{"compound": "MnCo", "space_group": "P4/mmm", "system": "-3% (110) biaxial strain, out-of-plane dimension fixed", "method": "DFT (PBE)", "remark": "doubtful: it includes the strain energy of another functional's geometry", "ΔE vs. the undeformed cell [meV per atom]": 96.48}
{"compound": "Bi2Te", "space_group": "P-3m1", "system": "+1.5% (0001) biaxial strain, out-of-plane dimension fixed", "method": "SevenNet-l3i5 (machine-learned potential)", "ΔE vs. the undeformed cell [meV per atom]": 4.073, "average of the two in-plane principal stresses (tension taken as positive) [GPa]": 1.178}
{"compound": "PbFCl-type SrFCl", "system": "(001) plane strained biaxially by +2.4%", "method": "DFT (PBEsol)", "ΔE vs. the undeformed cell [meV per atom]": 4.464, "average of the two in-plane principal stresses (tension taken as positive) [GPa]": 1.603}
{"compound": "θ-TaN", "space_group": "P-6m2", "system": "+1.5% biaxial strain in the (0001) plane, other dimensions held", "method": "SevenNet-0 (machine-learned potential)", "ΔE vs. the undeformed cell [meV per atom]": 10.54, "average of the two in-plane principal stresses (tension taken as positive) [GPa]": 10.01}
{"compound": "delafossite PdCoO2", "system": "+2% (0001) biaxial strain, out-of-plane dimension fixed", "method": "PET-OMAD-S (machine-learned potential)", "ΔE vs. the undeformed cell [meV per atom]": 11.30, "average of the two in-plane principal stresses (tension taken as positive) [GPa]": 8.546}
{"compound": "Mg2CdCaSe4", "space_group": "Cm", "system": "(001) plane strained biaxially by +1%", "method": "SevenNet-l3i5 (machine-learned potential)", "ΔE vs. the undeformed cell [meV per atom]": 0.960, "average of the two in-plane principal stresses (tension taken as positive) [GPa]": 0.516}
{"compound": "InGaSTe", "space_group": "Pm", "system": "+0.8% biaxial strain in the (001) plane", "method": "DFT (PBE)", "ΔE vs. the undeformed cell [meV per atom]": 0.313, "average of the two in-plane principal stresses (tension taken as positive) [GPa]": 0.296}
{"compound": "Ta2Nb2Si3Ge", "space_group": "Pm", "system": "(001) plane strained biaxially by -0.75%", "method": "PET-OMat-S (machine-learned potential)", "ΔE vs. the undeformed cell [meV per atom]": 0.779, "average of the two in-plane principal stresses (tension taken as positive) [GPa]": -1.026}
{"compound": "silica", "space_group": "C2", "system": "(001) plane strained biaxially by -2%", "method": "DFT (PBE)", "ΔE vs. the undeformed cell [meV per atom]": 5.575, "average of the two in-plane principal stresses (tension taken as positive) [GPa]": -2.319}
{"compound": "Ti2TaNb3N6", "space_group": "Cm", "system": "(100) plane strained biaxially by -2.4%", "method": "DFT (PBE)", "ΔE vs. the undeformed cell [meV per atom]": 30.17, "average of the two in-plane principal stresses (tension taken as positive) [GPa]": -20.15}
{"compound": "Sr4In2PN", "space_group": "Amm2", "system": "ε = +2% along [100], all other strain components zero", "method": "PET-OMAD-S (machine-learned potential)", "ΔE vs. the undeformed cell [meV per atom]": 2.411, "uniaxial stress (tension positive) [GPa]": 1.302}
{"compound": "strontium titanate", "space_group": "P4/mbm", "system": "(110) plane strained biaxially by +0.8%", "method": "PET-OMAD-S+D3(BJ) (machine-learned potential)", "ΔE vs. the undeformed cell [meV per atom]": 1.799, "average of the two in-plane principal stresses (tension taken as positive) [GPa]": 3.049}
{"compound": "MoReS2Te2", "space_group": "Imm2", "system": "(001) plane strained biaxially by +2%", "method": "PET-OMAD-S (machine-learned potential)", "ΔE vs. the undeformed cell [meV per atom]": 4.523, "average of the two in-plane principal stresses (tension taken as positive) [GPa]": 1.504}
{"compound": "RuPd2NiGe2", "space_group": "P-4m2", "system": "(001) plane strained biaxially by +0.5%", "method": "PET-MAD-S 1.6 (machine-learned potential)", "ΔE vs. the undeformed cell [meV per atom]": 0.504, "average of the two in-plane principal stresses (tension taken as positive) [GPa]": 1.108}
{"compound": "LuLa4Sc3Si4", "space_group": "C2/m", "system": "-0.5% axial strain in the [001] direction", "method": "PET-OMAD-S (machine-learned potential)", "ΔE vs. the undeformed cell [meV per atom]": 0.186, "uniaxial stress (tension positive) [GPa]": -0.463}
{"compound": "L1₀-ordered AuAg", "system": "(100) plane strained biaxially by +0.5%", "method": "SevenNet-l3i5 (machine-learned potential)", "ΔE vs. the undeformed cell [meV per atom]": 0.280, "average of the two in-plane principal stresses (tension taken as positive) [GPa]": 0.503}
{"compound": "TiVO4", "space_group": "Pc", "system": "applied [001]–[010] shear of +1.12%", "method": "PET-OMat-S (machine-learned potential)", "ΔE vs. the undeformed cell [meV per atom]": 0.603, "shearing stress [GPa]": 1.493}
{"compound": "MgTaNbO6", "space_group": "P-42_1m", "system": "+3% (100) biaxial strain, out-of-plane dimension fixed", "method": "SevenNet-l3i5+D3(BJ) (machine-learned potential)", "ΔE vs. the undeformed cell [meV per atom]": 25.22, "average of the two in-plane principal stresses (tension taken as positive) [GPa]": 10.90}
{"compound": "ordered Sc0.8Al0.2N", "space_group": "Immm", "system": "(001) plane strained biaxially by +3%", "method": "WC", "ΔE vs. the undeformed cell [meV per atom]": 28.53, "average of the two in-plane principal stresses (tension taken as positive) [GPa]": 13.55}
{"compound": "TaSiC2", "space_group": "P3m1", "system": "applied [11-20]–[1-100] shear of +2.25%", "method": "PET-OMAD-S (machine-learned potential)", "ΔE vs. the undeformed cell [meV per atom]": 2.459, "shearing stress [GPa]": 2.845}
{"compound": "lutetium fluoride", "space_group": "P-3m1", "system": "applied [1-100]–[11-20] shear of +3%", "method": "DFT (PBEsol)", "ΔE vs. the undeformed cell [meV per atom]": 2.315, "shearing stress [GPa]": 1.791}
{"compound": "tetragonal barium titanate", "system": "(001) plane strained biaxially by +1.5%", "method": "DFT (PBEsol)", "ΔE vs. the undeformed cell [meV per atom]": 5.041, "average of the two in-plane principal stresses (tension taken as positive) [GPa]": 4.395}
{"compound": "ordered Ge0.375Si0.625", "space_group": "P3m1", "system": "applied [1-100]–[11-20] shear of +5.4%", "method": "GFN1-xTB (tight binding)", "ΔE vs. the undeformed cell [meV per atom]": 8.842, "shearing stress [GPa]": 2.249}
{"compound": "diamond (carbon)", "system": "(001) plane strained biaxially by +1.2%", "method": "SCC-DFTB (tight binding)", "ΔE vs. the undeformed cell [meV per atom]": 6.370, "average of the two in-plane principal stresses (tension taken as positive) [GPa]": 14.78}
{"compound": "ZrSnS2Se2", "system": "atomically thin sheet, +2% uniaxial strain along the shortest lattice vector, other dimensions fixed", "method": "optB88-vdW", "remark": "doubtful: this method may have relaxed the cell to another structure than the given one", "ΔE vs. the undeformed cell [meV per atom]": 2.158}
{"compound": "scheelite-type hafnium germanate", "system": "(001) plane strained biaxially by -3%", "method": "PET-OMAD-S+D3(BJ) (machine-learned potential)", "ΔE vs. the undeformed cell [meV per atom]": 29.61, "average of the two in-plane principal stresses (tension taken as positive) [GPa]": -16.12}
{"compound": "titanium orthosilicate", "space_group": "P2", "system": "applied [100]–[001] shear of +4.5%", "method": "MACE-MPA-0 (machine-learned potential)", "ΔE vs. the undeformed cell [meV per atom]": 2.601, "shearing stress [GPa]": 1.148}
{"compound": "ordered Sc0.75In0.25N", "space_group": "C2/m", "system": "+1.6% (100) biaxial strain, out-of-plane dimension fixed", "method": "SevenNet-l3i5+D3(BJ) (machine-learned potential)", "ΔE vs. the undeformed cell [meV per atom]": 8.580, "average of the two in-plane principal stresses (tension taken as positive) [GPa]": 7.121}
{"compound": "In6Se7", "space_group": "P2_1/m", "system": "-0.8% axial strain in the [010] direction", "method": "DFT (PBEsol)", "ΔE vs. the undeformed cell [meV per atom]": 0.321, "uniaxial stress (tension positive) [GPa]": -0.492}
{"compound": "ordered InP0.375As0.625", "space_group": "Pm", "system": "(001) plane strained biaxially by -1%", "method": "PET-OMat-S+D3(BJ) (machine-learned potential)", "ΔE vs. the undeformed cell [meV per atom]": 2.036, "average of the two in-plane principal stresses (tension taken as positive) [GPa]": -1.214}
{"compound": "anatase hafnium oxide", "space_group": "I4_1/amd", "system": "+1% (001) biaxial strain, out-of-plane dimension fixed", "method": "DFT (PBEsol)", "ΔE vs. the undeformed cell [meV per atom]": 3.745, "average of the two in-plane principal stresses (tension taken as positive) [GPa]": 4.622}
{"compound": "InGa2N3", "space_group": "Cmc2_1", "system": "-1.5% axial strain in the [100] direction", "method": "GFN1-xTB (tight binding)", "ΔE vs. the undeformed cell [meV per atom]": 1.237, "uniaxial stress (tension positive) [GPa]": -1.871}